We ran rVV10 on BaSr5S3I6 in Cm (remark: doubtful) and found that its effective mass of electrons is 0.86 m0.
We ran hybrid DFT (HSE06) on SrAgCu2Sb2 in No. 164 (remark: doubtful: it includes the strain energy of another functional's geometry) and found that its formation energy from the elements is -0.4 eV/atom.